rev-vdW-DF2 predicts that the band of the O-H stretch of weakly hydrogen-bonded OH bonded to Ga and Si (one mode per cell) at the reacting site after the step O-SiMe3* + GaMe3 → O-GaMe2* + SiMe4 (earlier: SiMe3(NMe2) binds at O-H and loses NMe2 as HNMe2) on hydroxylated (101) face of α-cristobalite SiO2 with 4.9 OH nm⁻² present as single silanols (1.6 nm² surface cell) (remark: the product may have lower forms) has a ⟨d⟩ of the stretching bonds of 0.987 Å.